First-principles data

We ran r²SCAN+D3(BJ) on In<sub>2</sub>Se<sub>5</sub> in Cc (uniaxial [100] strain of -1%) and found that its V/N is 27.7 Å^3/atom. When SeO2 in P42/mbc (-2.4% uniaxial strain along [100]) is calculated with GW (G₀W₀@r²SCAN), the calculated bandgap is 5.41 eV. When Cu<sub>3</sub>TeO<sub>3</sub>F<sub>3</sub> in R3 is calculated with r2SCAN, the crystal density is 5.717 g/cm^3, the average nearest-neighbour interatomic distance is 1.973 Å, the unit cell dimension a is 5.356 Å, the lattice constant c is 14.84 Å and the mean first-shell distance at the Cu site is 2.058 Å. When NaMg<sub>2</sub>InSe<sub>4</sub> in C2 is calculated with HSE06, the calculated bandgap is 2.66 eV. We ran PBEsol on Cs<sub>2</sub>ZrClBr<sub>5</sub> in I4mm (remark: doubtful) and found that its conduction-band effective mass is 1.46 m₀. We ran r2SCAN on CdHgZn2Se4 in Pm and found that its bulk modulus B<sub>0</sub> is 57 GPa. When Pb<sub>5</sub>SSe<sub>3</sub>Te in I4mm is calculated with PBEsol, the V/N is 29.0 Å^3/atom. When Ti<sub>4</sub>AuTl<sub>3</sub> in P4/mmm is calculated with r²SCAN+SOC, the V/N is 18.7 Å^3/atom. When TiNbCu4Al2 in P4/mmm (-1% biaxial strain in the (001) plane) is calculated with PET-OMat-S (machine-learned potential), the E<sub>strain</sub> is 0.988 meV atom⁻¹ and the average of the two in-plane principal stresses (tension taken as positive) is -1.103 GPa. We ran PET-OMAD-S (machine-learned potential) on LaAu<sub>4</sub>Al<sub>3</sub> in P4/mmm and found that its lowest ω<sub>opt</sub>(Γ) (< 0 if imaginary) is 37.54 cm⁻¹. We ran HSE06 on Zr<sub>4</sub>B<sub>3</sub>C in Pm-3m and found that its electronic density of states near the Fermi level (within about 0.2 eV) is 0.375 states/eV per atom. We ran PBEsol on PtCo<sub>2</sub>Pd in P3m1 and found that its crystal density is 13.52 g/cm^3, its average nearest-neighbour interatomic distance is 2.503 Å, its unit cell dimension a is 2.650 Å, its lattice constant c is 8.468 Å and its average of the 12 shortest interatomic distances from the Pt site is 2.687 Å.